Calculations on NiFeO2(OH)2 (Fdd2, no. 43) with DFT-r2SCAN yield a ρ_calc of 4.83 g cm⁻³, an atomisation energy per atom of 4.40 eV/atom and a DOS at E_F of 0.048 per eV per atom.
With DFT-r2SCAN, we obtain for PrAsO4 (I41/a) (remark: 4f moments left out) a net spin moment of 0.0 μB per atom.